At the PBEsol level, monoclinic PdPt3Ni4Si8 (Pm) shows a lattice constant a of 7.880 Å, a b-axis length of 3.459 Å, a c of 7.883 Å, a density of 8.928 g/cm3, a mean nearest-neighbor separation of 2.330 Å and a cell angle beta (conventional cell) of 94.84 degrees.